Within DFT-r2SCAN, InPd7 (I4/mmm, tetragonal) (-4.5% uniaxial strain along [001], other dimensions held) is found to have an average DOS within approximately ±0.2 eV of the Fermi level of 1.131 states/eV per atom and a uniaxial normal stress (compression negative) of -10.75 GPa.
WTa4 (I4/m, tetragonal) was studied in r2SCAN+SOC, where its average DOS within approximately ±0.2 eV of the Fermi level equals 1.025 states/eV per atom.
Within DFT-r2SCAN, Ti4IrCo (P4/mmm) (+2.4% shear strain between [100] and [001]) is found to have an average DOS within approximately ±0.2 eV of the Fermi level of 0.548 states/eV per atom and a spin polarisation in the vicinity of the Fermi level of 4.23 %.
Within optB86b-vdW, PtNiTa5Ti (Pmm2, orthorhombic) is found to have an average DOS within approximately ±0.2 eV of the Fermi level of 0.667 states/eV per atom.